Computed values

substrate-free ZrO₂ film 2 cation layers thick, cut parallel to the (111) plane of the non-polar Pbcn crystal, indexed with a = 5.0 Å, b = 5.6 Å, c = 5.2 Å, no adsorbates; LDA on r2SCAN+rVV10 geometries (remark: not checked against measurements; the Pbcn crystal isn't quite a minimum; it may have no barrier to the lower form; only metastable); surface energy per unit area (mean of both faces) 1.42 J m⁻²; ΔE vs. bulk monoclinic (P21/c) 1265.0 meV per cation; size of the vacuum-level shift from one face to the other 0.00 eV